| Compound | Symmetry | Theory | Remark | net spin moment [μB per atom] |
|---|---|---|---|---|
| Sc5Se4 | I4/m | r2SCAN meta-GGA | the magnetic order is undecided | 0.00 |
| AlSn7O16 | Immm | r2SCANh | the magnetic order is undecided | 0.04 |
| triclinic Cu$_3$Mn(BrO$_3$)$_6$ | P$\bar{1}$ | r2SCAN meta-GGA | the magnetic order is undecided | 0.14 |
| tetragonal Pd$_{15}$AgSn$_4$ | P4/mmm | r2SCAN meta-GGA | - | 0.00 |
| Ni5GeAs | P63cm | r2SCAN meta-GGA | - | 0.00 |
| tetragonal Ag$_2$WSe$_4$ | I$\bar{4}$2m | r2SCAN+rVV10 | - | 0.00 |
| tetragonal La$_4$Bi$_3$Te | I4/mmm | r2SCAN meta-GGA | - | 0.00 |
| Cu3Mn3Te8 | R-3m | r2SCAN meta-GGA | - | 0.73 |
| tetragonal Ra$_4$SrAu$_2$O$_8$ | I4/mmm | r2SCAN meta-GGA | - | 0.00 |
| orthorhombic Pr$_3$CuSi$_2$ | Pnma | r2SCAN meta-GGA | 4f moments left out | 0.30 |
| rhombohedral ScSbTe$_3$ | R3m | r2SCAN+rVV10 | - | 0.00 |
| Pr4Pt3Te | Cmcm | r2SCAN meta-GGA | 4f moments left out | 0.00 |